{"formula": "the gas-phase reaction TaCl4(NEt2) → TaHCl4 + EtN=CHMe", "xc": "transition-state theory on ωB97M(2)//PBE0-D3(BJ)", "remark": "not checked against measurements; the saddle lies below the separated products", "log10 of the high-pressure rate constant in s⁻¹ (200 °C)": -6.7, "log10 of the high-pressure rate constant in s⁻¹ (300 °C)": -3.2, "log10 of the high-pressure rate constant in s⁻¹ (400 °C)": -0.7}
{"formula": "gas-phase reaction TaCl4(NHiPr) → TaHCl4 + HN=CMe2", "xc": "transition-state theory on r2SCAN-D4//PBE0-D3(BJ)", "remark": "not checked against measurements; the saddle lies below the separated products", "log10 of the high-pressure rate constant in s⁻¹ (200 °C)": -3.9, "log10 of the high-pressure rate constant in s⁻¹ (300 °C)": -0.9, "log10 of the high-pressure rate constant in s⁻¹ (400 °C)": 1.2}
{"formula": "the gas-phase reaction Sc(OEt)3 → ScH(OEt)2 + MeCHO", "xc": "transition-state theory on CCSD(T)//PBE0-D3(BJ)", "remark": "not checked against measurements; the saddle lies below the separated products", "log10 of the high-pressure rate constant in s⁻¹ (200 °C)": -9.5, "log10 of the high-pressure rate constant in s⁻¹ (300 °C)": -4.6, "log10 of the high-pressure rate constant in s⁻¹ (400 °C)": -1.2}
{"formula": "gas-phase reaction SiH3(iPr) → SiH2 + C3H8", "xc": "transition-state theory on CCSD(T)//PBE0-D3(BJ)", "remark": "not checked against measurements", "log10 of the high-pressure rate constant in s⁻¹ (200 °C)": -17.4, "log10 of the high-pressure rate constant in s⁻¹ (300 °C)": -12.0, "log10 of the high-pressure rate constant in s⁻¹ (400 °C)": -8.2}
{"formula": "gas-phase reaction AsH2(NHMe) → AsH3 + HN=CH2", "xc": "transition-state theory on r2SCAN-D4//PBE0-D3(BJ)", "remark": "not checked against measurements", "log10 of the high-pressure rate constant in s⁻¹ (200 °C)": -14.0, "log10 of the high-pressure rate constant in s⁻¹ (300 °C)": -9.3, "log10 of the high-pressure rate constant in s⁻¹ (400 °C)": -5.9}
{"formula": "the gas-phase reaction TeH(NEtMe) → Te + HNEtMe", "xc": "transition-state theory on ωB97M(2)//PBE0-D3(BJ)", "remark": "not checked against measurements; the products need a change of spin", "log10 of the high-pressure rate constant in s⁻¹ (200 °C)": -2.1, "log10 of the high-pressure rate constant in s⁻¹ (300 °C)": 0.5, "log10 of the high-pressure rate constant in s⁻¹ (400 °C)": 2.4}
{"formula": "gas-phase reaction Te(NHtBu)2 → Te(NH2)(NHtBu) + Me2C=CH2", "xc": "transition-state theory on ωB97M(2)//PBE0-D3(BJ)", "remark": "not checked against measurements", "log10 of the high-pressure rate constant in s⁻¹ (200 °C)": -17.6, "log10 of the high-pressure rate constant in s⁻¹ (300 °C)": -12.1, "log10 of the high-pressure rate constant in s⁻¹ (400 °C)": -8.3}
{"formula": "gas-phase reaction SiF3(OiPr) → SiF3(OH) + propene", "xc": "transition-state theory on ωB97M(2)//PBE0-D3(BJ)", "remark": "not checked against measurements", "log10 of the high-pressure rate constant in s⁻¹ (200 °C)": -11.7, "log10 of the high-pressure rate constant in s⁻¹ (300 °C)": -7.2, "log10 of the high-pressure rate constant in s⁻¹ (400 °C)": -4.1}
{"formula": "gas-phase reaction SiPh(OMe)3 → SiHPh(OMe)2 + HCHO", "xc": "transition-state theory on r2SCAN-D4//PBE0-D3(BJ)", "remark": "not checked against measurements", "log10 of the high-pressure rate constant in s⁻¹ (200 °C)": -19.9, "log10 of the high-pressure rate constant in s⁻¹ (300 °C)": -14.1, "log10 of the high-pressure rate constant in s⁻¹ (400 °C)": -10.1}
{"formula": "gas-phase reaction W(NEtMe)5 → WH(NEtMe)4 + MeN=CHMe", "xc": "transition-state theory on ωB97M-V//PBE0-D3(BJ)", "remark": "not checked against measurements", "log10 of the high-pressure rate constant in s⁻¹ (200 °C)": 0.1, "log10 of the high-pressure rate constant in s⁻¹ (300 °C)": 2.4, "log10 of the high-pressure rate constant in s⁻¹ (400 °C)": 4.0}
{"formula": "gas-phase reaction As(OMe)3 → AsH(OMe)2 + HCHO", "xc": "transition-state theory on CCSD(T)//PBE0-D3(BJ)", "remark": "not checked against measurements", "log10 of the high-pressure rate constant in s⁻¹ (200 °C)": -12.7, "log10 of the high-pressure rate constant in s⁻¹ (300 °C)": -8.2, "log10 of the high-pressure rate constant in s⁻¹ (400 °C)": -5.0}
{"formula": "gas-phase reaction SiH3(CH2tBu) → SiH2 + neopentane", "xc": "transition-state theory on r2SCAN-D4//PBE0-D3(BJ)", "remark": "not checked against measurements", "log10 of the high-pressure rate constant in s⁻¹ (200 °C)": -16.2, "log10 of the high-pressure rate constant in s⁻¹ (300 °C)": -11.0, "log10 of the high-pressure rate constant in s⁻¹ (400 °C)": -7.3}
{"formula": "gas-phase reaction Ge(NEt2)4 → GeH(NEt2)3 + EtN=CHMe", "xc": "transition-state theory on r2SCAN-D4//PBE0-D3(BJ)", "remark": "not checked against measurements", "log10 of the high-pressure rate constant in s⁻¹ (200 °C)": -16.5, "log10 of the high-pressure rate constant in s⁻¹ (300 °C)": -11.3, "log10 of the high-pressure rate constant in s⁻¹ (400 °C)": -7.6}
{"formula": "gas-phase reaction TiCl3(StBu) → TiCl3(SH) + Me2C=CH2", "xc": "transition-state theory on PBE0-D3(BJ)//ωB97M-V", "remark": "not checked against measurements; a lower saddle may have been missed", "log10 of the high-pressure rate constant in s⁻¹ (200 °C)": -2.2, "log10 of the high-pressure rate constant in s⁻¹ (300 °C)": 0.6, "log10 of the high-pressure rate constant in s⁻¹ (400 °C)": 2.6}
{"formula": "gas-phase reaction Al(iBu)3 → AlH(iBu)2 + Me2C=CH2", "xc": "transition-state theory on PBE0-D3(BJ)", "remark": "not checked against measurements; the saddle lies below the separated products", "log10 of the high-pressure rate constant in s⁻¹ (200 °C)": 2.2, "log10 of the high-pressure rate constant in s⁻¹ (300 °C)": 4.2, "log10 of the high-pressure rate constant in s⁻¹ (400 °C)": 5.7}
{"formula": "gas-phase reaction ZnH(NEt2) → ZnH(NHEt) + C2H4", "xc": "transition-state theory on PBE0-D3(BJ)", "remark": "not checked against measurements", "log10 of the high-pressure rate constant in s⁻¹ (200 °C)": -15.6, "log10 of the high-pressure rate constant in s⁻¹ (300 °C)": -10.4, "log10 of the high-pressure rate constant in s⁻¹ (400 °C)": -6.8}